Computed values

β-Si3N4, Re_{Si}, N↑ − N↓ equivalent to 0 μB at q = -1 and 1 μB at q = -2, higher-lying local minimum at q = -1 | DD-r2SCAN (remark: one charge is never the lowest (negative U); such values missed their lab check) | FWHM at 0 K of the luminescence from electron capture by a centre of charge -1 0.51 eV | PL FWHM (0 K, hole capture, initial charge -2) 0.52 eV
α-quartz SiO2 (space group P3_221), Y_{Si}, total magnetic moment 2 μB for q = +1 and 1 μB for q = 0 | HISS (remark: it has rearranged away from the named sites; the same atoms are lower as another defect; such values missed their lab check) | FWHM at 0 K of the luminescence from electron capture by a centre of charge +1 0.62 eV
beta-Ga2O3 (space group C2/m), As on O's site, on the O site with 3 Ga neighbours at a mean 1.91 Å, net spin 1 μB at charge 0 and 0 μB at charge -1 | DD-r2SCAN (remark: one charge is never the lowest (negative U); the host also self-traps holes; such values missed their lab check) | PL FWHM (0 K, hole capture, initial charge -1) 0.48 eV
Si, Ti_{Si}, total magnetic moment 0 μB for q = 0 and 1 μB for q = -1 | DD-r2SCAN (remark: such values missed their lab check) | FWHM at 0 K of the luminescence from electron capture by a centre of charge 0 0.06 eV | PL FWHM (0 K, hole capture, initial charge -1) 0.06 eV
c-BN, O_{N}, total magnetic moment 1 μB for q = 0 and 0 μB for q = -1 | HSE (remark: one charge is never the lowest (negative U); such values missed their lab check) | PL FWHM (0 K, hole capture, initial charge -1) 0.83 eV
diamond-cubic Ge (space group Fd-3m), N on Ge's site, net spin 0 μB at charge +1 and 1 μB at charge 0 | r²SCAN (remark: such values missed their lab check) | FWHM at 0 K of the luminescence from electron capture by a centre of charge +1 0.05 eV
InGaZnO4 (space group P2/m), interstitial F next to interstitial H, with its cations ordered, net spin 1 μB at charge +1 and 0 μB at charge 0 | HISS (remark: the same atoms are lower as another defect; such values missed their lab check) | FWHM at 0 K of the luminescence from electron capture by a centre of charge +1 0.57 eV
hexagonal La2O3 (space group P-3m1), Zn_{La}, total magnetic moment 3 μB for q = +2 and 2 μB for q = +1 | HISS (remark: the same atoms are lower as another defect; the spin is unsure; such values missed their lab check) | FWHM at 0 K of the luminescence from electron capture by a centre of charge +2 0.48 eV
C (space group Fd-3m), nearest-neighbor V_{C}–Ge_{C} pair, total magnetic moment 1 μB for q = +1 and 2 μB for q = 0 | DD-r2SCAN (remark: such values missed their lab check) | FWHM at 0 K of the luminescence from electron capture by a centre of charge +1 0.21 eV | PL FWHM (0 K, hole capture, initial charge 0) 0.20 eV
monoclinic HfO2 (space group P21/c), interstitial B, net spin 1 μB at charge +2 and 0 μB at charge +1, in a metastable form at charge +2 | HISS (remark: one charge is never the lowest (negative U); such values missed their lab check) | FWHM at 0 K of the luminescence from electron capture by a centre of charge +2 0.60 eV
4H-SiC, Mn_{Si}, Si_h site, net magnetic moment 4 μB when the charge is -1 and 5 μB when it is -2 | DD-r2SCAN (remark: such values missed their lab check) | FWHM at 0 K of the luminescence from electron capture by a centre of charge -1 0.41 eV | PL FWHM (0 K, hole capture, initial charge -2) 0.37 eV
zinc-blende SiGe (space group F-43m), Hg on Si's site, an ordered alloy, net spin 2 μB at charge 0 and 1 μB at charge -1 | r²SCAN (remark: the spin is unsure; such values missed their lab check) | PL FWHM (0 K, hole capture, initial charge -1) 0.06 eV
corundum (Al2O3), Fe_{Al}, total magnetic moment 5 μB for q = 0 and 4 μB for q = -1 | HISS (remark: such values missed their lab check) | FWHM at 0 K of the luminescence from electron capture by a centre of charge 0 0.76 eV | PL FWHM (0 K, hole capture, initial charge -1) 0.75 eV
bixbyite In2O3, Ni_{In}, at the In site with 6 O neighbors (average distance 2.18 Å), spin moment 0 μB in the +1 charge state and 1 μB in the 0 charge state | DD-r2SCAN (remark: a lower electronic state was found; such values missed their lab check) | FWHM at 0 K of the luminescence from electron capture by a centre of charge +1 0.50 eV
m-ZrO2, Ru_{Zr}, total magnetic moment 2 μB for q = 0 and 1 μB for q = -1 | HISS (remark: the host also self-traps holes; such values missed their lab check) | PL FWHM (0 K, hole capture, initial charge -1) 0.55 eV
GaN, Sr_{Ga}, total magnetic moment 1 μB for q = 0 and 0 μB for q = -1 | HISS (remark: such values missed their lab check) | FWHM at 0 K of the luminescence from electron capture by a centre of charge 0 0.42 eV
zinc-blende GaAs (space group F-43m), vacancy of As, net spin 0 μB at charge +1 and 1 μB at charge 0 | DD-r2SCAN (remark: one charge is never the lowest (negative U); such values missed their lab check) | PL FWHM (0 K, hole capture, initial charge 0) 0.13 eV
CuAu-I ordered InGaAs2, Tc on Ga's site, net spin 1 μB at charge +1 and 0 μB at charge 0 | DD-r2SCAN (remark: such values missed their lab check) | FWHM at 0 K of the luminescence from electron capture by a centre of charge +1 0.09 eV | PL FWHM (0 K, hole capture, initial charge 0) 0.09 eV
wurtzite AlN (space group P63mc), Hg on Al's site, net spin 2 μB at charge +1 and 1 μB at charge 0 | HISS (remark: such values missed their lab check) | FWHM at 0 K of the luminescence from electron capture by a centre of charge +1 0.45 eV